At the r²SCAN level, (111) cleavage through a layer of substitutional Ag on Rh sites in Rh (Fm-3m, cubic) (4.0 Ag per nm² or 1 per 4 primitive cells of the plane, neutral cell, cut between atomic planes 2.19 Å apart) (remark: not checked against measurements; r2SCAN probably overstates the clean faces' magnetism) shows a relaxed work of separation (both faces together) of 3.89 J/m².

According to r²SCAN, Al on Sn's site next to Zn on Sn's site in rutile SnO2 (P42/mnm) (in its lowest form at each charge) (remark: the supercell may bias an open shell's anisotropy; not checked against measurements) has a lowest principal value of the elastic dipole (positive if it expands the crystal) (charge -2, Fermi level at the valence band top) of -12.5 eV, a middle principal value of the elastic dipole (positive if it expands the crystal) (charge -2, Fermi level at the valence band top) of -7.4 eV and a highest principal value of the elastic dipole (positive if it expands the crystal) (charge -2, Fermi level at the valence band top) of -4.2 eV.

At the rev-vdW-DF2 with HSE06 band edges level, an In-for-Bi substitution in orthorhombic Ta2Bi2SrO9 (Cmc2_1, orthorhombic) (with the pure elements as reservoirs) (remark: not checked against measurements) shows a formation energy with Fermi level in mid gap of 0.21 eV and a most stable charge with Fermi level in mid gap of 0.00 e.

At the HSE06-D3//r2SCAN+rVV10 level, O3 adsorbed on bare rutile GeO2(110) (coverage 0.93 per nm², intact) (remark: depends on the slab's thickness) shows an adsorption energy (negative if bound) of -0.43 eV.

According to HSE06 (partly with r2SCAN force constants) + T-matrix and Boltzmann transport, a Ta interstitial defect in GaN (charge +3, no free-carrier scattering, 1e20 defects/cm³, averaged over directions) (remark: the same calculation in r2SCAN missed its lab check on dopants that give free carriers; the defect's scattering is probably a little low; rough, as a distortion around the defect is nearly unstable) has a lattice thermal conductivity at 200 K of 50.6 W/(m K), a lattice thermal conductivity at 400 K of 38.7 W/(m K) and a lattice thermal conductivity at 600 K of 32.4 W/(m K).

According to RPBE-D3(0) on r2SCAN+rVV10 geometries, one B atom on free-standing monolayer h-BN with a four-atom hole (one B and its three neighbours) (remark: barely checked against measurements) has a binding energy (at its deepest site, against the free atom, positive if bound) of 3.48 eV and an energy relative to an adatom on the pristine sheet (at its deepest site) of -2.92 eV.

According to r²SCAN, polar orthorhombic (Pca21) Hf0.5Zr0.5O2 with La on 6.25% of the cation sites, Ce on 3.12% of the cation sites and compensating vacancies on 1.56% of the O sites (stress-free, one quasi-random Zr15Hf14La2CeO63 cell, uniform polarization reversal with the polar and spacer layers swapping roles) (remark: not checked against measurements) has a switching barrier of 44.2 meV per formula unit, an energy of the reversed state relative to the start, with the dopants left in place of 15.5 meV per formula unit and a spontaneous polarization (half the charge switched along c) of 43.0 μC/cm².

According to PBEsol, the band of the bend of OH bonded to Si (mixed with the Si-O stretch of OH bonded to Si; the higher in wavenumber of 2 such; one mode per cell) at the reacting site before the step O-H* + O-SiCl3* → (O)2SiCl2* + HCl (earlier: SiCl4 binds at O-H and loses Cl as HCl) on OH-terminated amorphous SiO2 (4.1 OH nm⁻²) (1.5 nm² cell) (remark: not checked against measurements; one small patch, and a learned potential made the glass) has an infrared intensity (per cell, field normal to the surface) of 74 km/mol.

At the r2SCAN+rVV10 level, lutetium-doped wurtzite GaN (33.3% of cation sites) ((0001) film at +2% biaxial strain, one quasi-random Ga32Lu16N48 cell, uniform polarization reversal through the layered hexagonal structure) (remark: not checked against measurements) shows a switching barrier of 249.7 meV per formula unit, an energy of the reversed state relative to the start, with the dopants left in place of 1.2 meV per formula unit and a spontaneous polarization (half the charge switched along c) of 100.5 μC/cm².

At the TASK on r2SCAN+rVV10 geometries level, HfS2 (P-3m1) with Cl replacing 2.08% of the S atoms, i.e. 6.2×10²⁰ Cl atoms per cm³ (bulk layered crystal, periodic array of neutral dopants, at the undoped r2SCAN+rVV10 lattice, no spin-orbit coupling) (remark: not checked against measurements) shows a Fermi level above the conduction band edge (undoped host with as many electrons in rigid bands) of 0.112 eV and a density of states at the Fermi level (undoped host with as many electrons in rigid bands) of 9.5e+21 per eV per cm³.

According to HISS, the Mg-vacancy pair (Mg_In–V_In) in bixbyite In2O3 (on the In site with 6 O neighbours at a mean 2.18 Å and the In site with 6 O neighbours at a mean 2.19 Å, net spin 3 μB at charge +1 and 2 μB at charge 0) (remark: the same atoms are lower as another defect) has a mass-weighted displacement ΔQ between the charge states (+1/0) of 3.16 amu^½ Å and a largest displacement of an atom between the charge states (+1/0) of 0.18 Å.

At the HSE06 level, V_Si with 3 H atoms added, near the interface of Si3N4 on Si(001) (1.2 Å into the Si from interface 1) (remark: one site in one model; this method missed its lab check) shows an isotropic Si-29 hyperfine coupling of the atom with the most spin (charge state 0) of -220.2 MHz.